- W2Mo3S9Se, N substituting for S (site 8 of 9) in a sheet, 11.1% N: DFT (r2SCAN) calculated largest gap near E_F 0.352 eV, calculated HOMO-LUMO gap 0.000 eV
- PtPd4Cu4 (#139): rev-vdW-DF2 density of states within about 0.2 eV of the Fermi energy 0.832 states/eV per atom